1. ferroelectric orthorhombic hafnia, W-on-Hf substitution, charge -3, spin 1/2, about C1 symmetry, nucleus: W with 5 O at 2.03 to 2.32 Å and 1 Hf at 2.92 Å, part of the defect and with the most spin: HSE06 (remark: transition-metal guests' couplings missed their lab check; much of the isotropic part may be the PAW potential's error; the PAW potential made test molecules' isotropic parts too large; the electron may be partly the host's own; the orbital term is left out, and may be large; the isotropic part lacks core polarization; in a test radical the isotropic part was over 25% off the all-electron value) isotropic ¹⁸³W hyperfine coupling a -80.1 MHz